formula & space group & case & observed & method & remark & result \\
\hline
cotunnite-type magnesium hydride & - & - & MgH2 (P42/mnm): refractive index = 1.96 (at 589 nm, greatest principal value) & HSE06+BSE & - & binding energy of the lowest direct exciton 0.360 eV; refractive index at 589 nm with excitons 2.495 \\
BaSrSeSO8 & P3m1 & - & - & HSE06+BSE & - & binding energy of the lowest direct exciton 2.276 eV; refractive index at 589 nm with excitons 1.662 \\
calcia (CaO) & - & +2% biaxial strain in the (110) plane & unstrained CaO (Fm-3m): refractive index = 1.837 (single crystal, at 589 nm, 298 K) & HSE06+BSE & - & binding energy of the lowest direct exciton 0.489 eV; energy of the lowest bright exciton 5.071 eV; refractive index at 589 nm with excitons 2.024 \\
cubic perovskite MgTlF$_3$ & - & - & - & HSE06+BSE & - & binding energy of the lowest direct exciton 0.564 eV; energy of the lowest bright exciton 4.710 eV; refractive index at 589 nm with excitons 1.995 \\
LuOF & R-3m & - & - & HSE06+BSE & doubtful & binding energy of the lowest direct exciton 0.888 eV; refractive index at 589 nm with excitons 1.892 \\
C$_2$F$_4$S$_2$ & P2$_1$/c, monoclinic & - & - & G0W0+BSE & - & binding energy of the lowest direct exciton 2.646 eV; energy of the lowest bright exciton 4.976 eV; refractive index at 589 nm with excitons 1.690 \\
Rb$_4$HClBr$_2$ & P2/m, monoclinic & -3% uniaxial strain along [001] & - & HSE06+BSE & - & binding energy of the lowest direct exciton 1.383 eV; energy of the lowest bright exciton 3.339 eV; refractive index at 589 nm with excitons 1.845 \\
Ba$_2$YSbO$_6$ & R-3, rhombohedral & on the lattice of Ba2BiSbO6 & - & HSE06+BSE & - & binding energy of the lowest direct exciton 0.707 eV; refractive index at 589 nm with excitons 2.048 \\
NaLiH4O2BrI & Pm & - & - & HSE06+BSE & - & binding energy of the lowest direct exciton 0.527 eV; energy of the lowest bright exciton 4.407 eV; refractive index at 589 nm with excitons 1.871 \\
RbMgTlF$_4$ & I4mm, tetragonal & +2.4% biaxial strain in the (001) plane & - & HSE06+BSE & - & binding energy of the lowest direct exciton 1.045 eV; energy of the lowest bright exciton 4.477 eV; refractive index at 589 nm with excitons 1.791 \\
tetragonal strontium dicarbide & I4/mmm, tetragonal & +2.4% biaxial strain in the (110) plane & - & HSE06+BSE & - & binding energy of the lowest direct exciton 0.756 eV; refractive index at 589 nm with excitons 1.981 \\
LuScB$_2$O$_6$ & R-3, rhombohedral & +0.5% uniaxial strain along [0001] & - & HSE06+BSE & doubtful & binding energy of the lowest direct exciton 0.993 eV; energy of the lowest bright exciton 5.586 eV; refractive index at 589 nm with excitons 1.914 \\
InCl$_2$Br & C2/m, monoclinic & +3% shear strain between [010] and [001] & - & HSE06+BSE & - & binding energy of the lowest direct exciton 1.290 eV; energy of the lowest bright exciton 3.455 eV; refractive index at 589 nm with excitons 2.013 \\
calcium scandate (CaSc$_2$O$_4$) & Cmcm, orthorhombic & - & - & G0W0+BSE & - & binding energy of the lowest direct exciton 0.582 eV; refractive index at 589 nm with excitons 2.017 \\
La$_2$TeSeO$_6$F$_2$ & P1, triclinic & - & - & HSE06+BSE & doubtful & binding energy of the lowest direct exciton 1.359 eV; energy of the lowest bright exciton 4.048 eV; refractive index at 589 nm with excitons 1.871 \\
CaGeF6 & Fm-3m & at 4 GPa & - & HSE06+BSE & - & binding energy of the lowest direct exciton 3.062 eV; energy of the lowest bright exciton 7.008 eV; refractive index at 589 nm with excitons 1.442 \\